Simulation summary

With r²SCAN+SOC, we obtain for the Ca-Mg-In compound CaMgIn (space group P4/nmm) (pressure: 3 GPa) a density of electronic states g(E) within roughly 0.2 eV on either side of the Fermi level of 0.372 states/eV per atom.